DFT results

Within MS2, the (010) surface of calcium plumbate (Ca<sub>2</sub>PbO<sub>4</sub>) [Pbam] (14.6 Å slab) (remark: doubtful: it includes the strain energy of another functional's geometry) is found to have a surface energy of 1.15 J/m².

Within DFT-PBEsol, the (11-20) surface of ordered Hg<sub>0.8</sub>Cd<sub>0.2</sub>Se<sub>0.2</sub>Te<sub>0.8</sub> [R3m] (4.6 Å slab) is found to have a surface energy of 0.15 J/m².

Within PET-OMAD-S (machine-learned potential), the (11-20) surface of delta-AuSn [P63/mmc] (8.6 Å film) is found to have a surface energy of 0.78 J/m².

The (11-20) surface of GeSiC [P3m1] (10.0 Å slab) was studied in DFT-PBEsol (remark: doubtful: it includes the strain energy of another functional's geometry), where its surface energy equals 0.85 J/m².

The (100) surface of sodium bismuth sulfide (NaBiS<sub>2</sub>) [Fdd2] (9.9 Å slab) was studied in DFT-PBEsol, where its surface energy equals 0.57 J/m².

Within RPBE, the (100) surface of KMgAs [P4/nmm] (9.2 Å slab) (remark: doubtful: it includes the strain energy of another functional's geometry) is found to have a surface energy of 0.49 J/m².

The (0001) surface of α-scandium (5.1 Å slab) was studied in rSCAN (remark: doubtful: it includes the strain energy of another functional's geometry), where its surface energy equals 1.27 J/m².

Within EAM (force field), the (110) surface of B2 CoFe [Pm-3m] (15.8 Å slab) is found to have a surface energy of 1.75 J/m².

The (010) surface of diaspore (HAlO<sub>2</sub>) (4.3 Å slab) was studied in DFT-PBE (remark: doubtful: it includes the strain energy of another functional's geometry), where its surface energy equals 1.53 J/m². In experiments on HAlO2 (boehmite, Cmcm), the mean surface energy is 0.5 J/m² (surface enthalpy).

Within MACE-MPA-0 (machine-learned potential), the (010) surface of NbW<sub>2</sub>Mo<sub>2</sub> [Fmmm] (9.0 Å slab) is found to have a surface energy of 2.85 J/m².

The (100) surface of Cs2FI [P4/mbm] (17.4 Å film) was studied in DFT (r2SCAN) (remark: doubtful: it includes the strain energy of another functional's geometry), where its surface energy equals 0.15 J/m².

Within DFT (LDA), the (001) surface of BaAg<sub>2</sub>TiSe<sub>4</sub> [I222] (12.6 Å slab) (remark: doubtful: it includes the strain energy of another functional's geometry) is found to have a surface energy of 0.42 J/m².

The (100) surface of orthorhombic molybdenum digermanide (9.5 Å slab) was studied in DFT-PBEsol, where its surface energy equals 2.05 J/m².

The (110) surface of AlN [Fm-3m] (15.7 Å film) was studied in MEAM (force field), where its surface energy equals 2.70 J/m².

The (11-20) surface of Na<sub>2</sub>MnN<sub>2</sub> [P-3m1] (7.4 Å slab) was studied in PET-OMat-S (machine-learned potential), where its surface energy equals -0.13 J/m².

The (001) surface of rock-salt silver bromide [Fm-3m] (5.8 Å slab) was studied in DFT (LDA) (remark: doubtful: it includes the strain energy of another functional's geometry), where its surface energy equals 0.30 J/m².